Calculated properties

According to HSE06, C substituting for O in Sc3ZnO [P63/m] (1 in 6) has a density of states within about 0.4 eV of the Fermi level of 0.568 states/eV per atom.

According to r2SCAN+SOC, a substitutional Pb impurity at the Sn site in GeHf₂O₈Sn [Cmm2, no. 35] (substituted fraction x = 1/4) has a substitution energy of 3.12 eV.

According to r2SCAN, a substitutional Tl impurity at the Sn site in F₅GaSn [C2/c, no. 15] (substituted fraction x = 1/4) has a net spin moment of the cell of 0.999 μB and a largest spin moment on one atom of 0.465 μB.

At the PBEsol level, a substitutional Cr impurity at the Mo site in MoRhTaTi [F4̄3m, no. 216] (substituted fraction x = 1/8) shows a substitution energy of 0.51 eV.

At the PBEsol level, CuAg2InP2O8 [C2/m] shows an electron effective mass of 0.61 electron masses.

At the MACE-MPA-0 (machine-learned potential) level, the neutral H vacancy in AcHLiSb [P3m1, no. 156] (supercell size: 32 atoms, reference: pure elements) shows a formation energy of 0.83 eV.

According to LDA, AuCu [Pmma, no. 51] has a density of states within about 0.4 eV of the Fermi level of 0.261 states/eV per atom.

At the r2SCAN level, the neutral Si vacancy (next to 1 Mo, 2 Ru and 6 Zr) in MoRu₂Si₃Zr₃ [Cm, no. 8] (calculated in a cell of 27 atoms) shows a mean outward shift of the defect site's first shell of neighbours of -0.013 Å and a largest shift of a host atom of 0.125 Å.

At the r2SCAN level, a (100) film of Co3PtPd2 (about 11 Å thick (on the ordered crystal's own axes)) shows a magnetic moment of 1.16 μB per atom.

According to SevenNet-l3i5 (machine-learned potential), Ge₄N₈SiSn [F4̄3m, no. 216] has a Vickers hardness (empirical estimate) of 17.71 GPa.

According to AM05, a substitutional Nb impurity at the Ni site in In₃Ni₂ [P3̄m1, no. 164] (substituted fraction x = 1/12) (remark: doubtful: it includes the strain energy of another functional's geometry) has a substitution energy of 1.87 eV.

At the PBEsol level, GaIn₃Mg₂O₈ [R3m, no. 160] shows an onset of strong absorption (10 per μm) of 3.292 eV, a reflectance at 589 nm of 14.44 %, a refractive index at 589 nm of 2.219, an extinction coefficient at 589 nm of 0.110, a refractive index at 193 nm of 2.122 and an extinction coefficient at 193 nm of 0.588.

According to optB88-vdW, the Ir₂Ti (010) surface [Cmmm, no. 65] (11.8-Å-thick slab) has a density of states within about 0.2 eV of the Fermi level of 0.771 states/eV per atom.

According to PBEsol, Au₃B₄Pt [C222, no. 21] has a formation energy of 0.35 eV per atom.

According to HISS, the (110) surface of Sc4NiCu3 [P4/mmm] (11.2 Å film) has a work function of 3.51 eV.

According to MACE-MPA-0 (machine-learned potential), AlCo₂Fe₂ [R3̄m, no. 166] has a bulk modulus of 205 GPa.

At the PBEsol level, a substitutional Al impurity at the Si site in Hf₂ScSi₂ [P4/mbm, no. 127] (substituted fraction x = 1/12) shows a density of states within about 0.4 eV of the Fermi level of 0.809 states/eV per atom.

According to PBEsol, ordered Mg₀.₅Zn₀.₅Pt₃ [Fm3̄m, no. 225] has a volume of 14.7 Å³ per atom.

At the SevenNet-l3i5+D3(BJ) (machine-learned potential) level, a sheet of V2O5 [P21/c] (2 layers) shows a cleavage energy of 0.37 J/m².

According to PBEsol, the (10-10) surface of Ti3Pd4In2 [P-3m1] (15.4 Å film) has a work function of 4.25 eV.

According to r2SCAN, Cu₄Ni₄Zn [I4/mmm, no. 139] has a volume of 11.1 Å³ per atom.

At the r2SCAN level, the Ag₂BaSrZn₂ (112̄0) surface [P3̄m1, no. 164] (9.2-Å-thick slab) shows a mean distance to the nearest neighbour of 2.868 Å, a distance between the film's outermost nuclei of 7.087 Å and a shortest distance between two atoms of 2.585 Å.

At the PET-OMat-S (machine-learned potential) level, BaGeNi₂ [P6₃/mmc, no. 194] shows a formation energy of -0.35 eV per atom.

According to PBEsol, the (110) surface of HfV2O6 [C2/m] (12.9 Å film) has a surface energy of 0.87 J/m².